First-principles data

Zn₂CdIn₃P₃Se₃ (space group Cm) / DFT-HSE06 / cell volume per atom: 25.4 Å3/atom